{"compound": "W3TaTi22Sc7N33(110) surface", "space_group": "Cm", "method": "r2SCAN", "E_surf [J/m²]": 2.13}
{"compound": "BiSbS3", "space_group": "P2_13", "method": "r2SCAN+rVV10", "formation energy per atom [eV/atom]": -0.29}
{"compound": "Ga2Ir2Tm3Ho5", "space_group": "F-43m", "method": "r2SCAN", "volume [Å³/atom]": 24.3}
{"compound": "Au3CuLu3CaSi4(11-22) surface", "space_group": "P6_3/mmc", "method": "r2SCAN", "E_surf [J/m²]": 1.26}
{"compound": "Ni2VTa3(100) surface", "space_group": "Fmm2", "method": "r2SCAN", "electron work function [eV]": 4.26}
{"compound": "HfSi2P4", "space_group": "R3m", "method": "r2SCAN", "K0 [GPa]": 37}
{"compound": "MgTe", "space_group": "Cmcm", "method": "HSE06+D3", "formation energy per atom [eV/atom]": -0.82, "measured": "MgTe (wurtzite, P63mc): formation enthalpy -209.2 kJ/mol (298 K)"}
{"compound": "LuIn3O6", "space_group": "P-3", "method": "HSE06", "computed bandgap [eV]": 2.88}
{"compound": "CaCs2Cl4", "space_group": "Pbam", "method": "r2SCAN", "magnetic moment [μB per atom]": 0.00}
{"compound": "AlGa3Rh2Co2", "space_group": "Pn-3m", "method": "r2SCAN", "magnetic moment [μB per atom]": 0.00}
{"compound": "Th4C3N(01-18) surface", "space_group": "R-3m", "method": "the study of adsorption in HSE06+D4 (starting from r2SCAN's structures)", "energy change on hydrogen adsorption using the HSE06 hybrid functional with Grimme's D4 dispersion [eV]": -0.63}
{"compound": "ordered Mg0.5Zn0.5O", "space_group": "P4/mmm", "system": "substitutional copper on the magnesium site (CuMg)", "method": "the study of a defect (r2SCAN, against HSE06's band edges)", "ΔEf of the defect at midgap under optimal growth conditions for its formation [eV]": 0.73}
{"compound": "Cu2HfSi2S6", "space_group": "C2", "method": "r2SCAN", "formation energy per atom [eV/atom]": -0.84}
{"compound": "V5Tl3O14(10-12) surface", "space_group": "P31m", "method": "r2SCAN+U+rVV10", "remark": "perhaps lowered by a distortion", "E_surf [J/m²]": 0.59}
{"compound": "NaAs", "space_group": "P2_1/c", "method": "r2SCAN+rVV10", "K0 [GPa]": 30}
{"compound": "Be3MgSiN4", "space_group": "P2_1/m", "method": "r2SCAN", "mass density [g/cm3]": 3.12, "decomposition energy (negative if stable) [meV/atom]": 96, "E_coh [eV/atom]": 5.29}